DFT results

r²SCAN predicts that a Ga atom (bonded to 4 O; 3.55 Å from the defect) at interstitial H (charge -1; as H on metal; nearest metals In at 1.8 Å, In at 2.0 Å, Ga at 2.8 Å, Ga at 2.8 Å and In at 3.2 Å) in a-InGaO (In:Ga = 1:5) (remark: such values missed their lab check; a learned potential made the glass; usually not the lowest form at this charge; includes a lasting rearrangement of the glass) has a ⁷¹Ga quadrupolar coupling constant C_Q of 8.7 MHz and a quadrupolar asymmetry parameter η_Q of 0.49.

LAK on r²SCAN geometries gives a Ga atom (with a share of the trapped electrons; neighbours O at 1.88, 1.92 and 1.99 Å; nearest metal Zn at 2.55 Å; 1.58 Å from the defect) at an O vacancy with one H 3.1 Å away (charge -1; as H on metal; the missing O was bonded to 1 Ga and 2 Zn; the metals nearest to the vacant site are Zn at 1.6 Å, Ga at 1.6 Å, Zn at 2.2 Å, Zn at 2.6 Å and In at 3.3 Å) in amorphous 2:1:1 indium-gallium-zinc oxide (remark: such values missed their lab check; a learned potential made the glass; the structure isn't a minimum in HSE06; it may ionize in a larger cell; metals trap two of the electrons, and in HSE06 such forms are almost never as stable as charge +1) a ⁷¹Ga quadrupolar coupling constant C_Q of -20.8 MHz and a quadrupolar asymmetry parameter η_Q of 0.77.

LAK on r²SCAN geometries predicts that a Ga atom (bonded to 5 O at 1.87 to 2.15 Å) in amorphous 3:2:1 indium-gallium-zinc oxide (undefected host, quenched structure no. 6) (remark: such values missed their lab check; a learned potential made the glass) has a ⁷¹Ga quadrupolar coupling constant C_Q of -12.0 MHz.

HSE06 on r²SCAN geometries predicts that a Ga atom (bonded to 4 O; 2.96 Å from the defect) at an O vacancy (charge +2; the missing O was bonded to 1 Ga and 2 Zn; nearest metals Zn at 2.3 Å, Zn at 2.4 Å, Zn at 2.9 Å, Ga at 3.0 Å and Ga at 3.1 Å) in amorphous 1:3:6 indium-gallium-zinc oxide (remark: such values missed their lab check; a learned potential made the glass; includes a lasting rearrangement of the glass) has a ⁷¹Ga quadrupolar coupling constant C_Q of 9.1 MHz.